Simulation summary

1. HfSi5N8 (I-4): GFN1-xTB (tight binding) lowest optical phonon at the zone centre (negative if imaginary) 102.0 cm⁻¹
2. sulfuric anhydride (P-421c), under 2 GPa pressure: r2SCAN+D3(BJ) lattice constant a 9.019 Å, lattice constant c 4.702 Å, density 2.781 g/cm³, mean distance to the nearest neighbour 1.453 Å, mean distance from the S site to its 4 nearest neighbours 1.513 Å [measured: SO3 (gamma, Pna21) at ambient pressure: density = 2290 kg/m³, or 2.29 g/cm³ (263 K)]
3. V3Cu (Cmmm): AM05 calculated band gap 0.0 eV
4. C1 Cd1 Ni2 Ru1 (P4/mmm), +4.5% [100] uniaxial strain, lateral dimensions fixed: GGA-PBEsol density of states within about 0.2 eV of the Fermi level 0.492 states/eV per atom, energy relative to the unstrained cell 23.28 meV/atom, uniaxial stress, positive in tension 13.04 GPa
5. At1 Br2 Cl1 (Cmc21): r2SCAN+D3(BJ) mean electron mass 0.80 electron masses
6. Au1 Cu3 Pd1 (C2/c), strained +1.5% in shear between [010] and [100]: GGA-PBEsol density of states within about 0.2 eV of the Fermi level 0.310 states/eV per atom, energy relative to the unstrained cell 0.681 meV/atom, shear stress 1.099 GPa
7. C5H3IN2O2 (P1), under 4 GPa pressure: r2SCAN+D3(BJ)-ATM+SOC volume 11 Å³ per atom
8. C12H16Cl4N2O6Pt (P-1), under 8 GPa pressure: r2SCAN+D3(BJ) mean electron mass 1.27 electron masses
9. Nb1 W4 (I4/m): LDA density of states within about 0.2 eV of the Fermi level 0.400 states/eV per atom
10. Cs1 Na2 Sb1 Se4 (I-42m): HSE energy of formation -0.9 eV per atom
11. RaCaScSbO6 (F-43m): GGA-PBEsol volume 14 Å³ per atom
12. Ba1 Pb2 Rb2 Te4 (C2/m): GGA-PBEsol volume 40 Å³ per atom
13. Co1 Pu2 (P-62m), +1.2% biaxial strain parallel to (0001): CHGNet 0.3.0 (machine-learned potential) volume 21 Å³ per atom
14. fluorite-type silicon dioxide: SevenNet-l3i5+D3(BJ) (machine-learned potential) energy relative to the Pa-3 structure 708.9 meV/atom
15. Sn4 Te5 Zn1 (R-3m): r²SCAN volume 30 Å³ per atom
16. barium indate (Ima2): GGA-PBEsol (remark: doubtful) hole mass (harmonic mean over directions) 0.701 m_e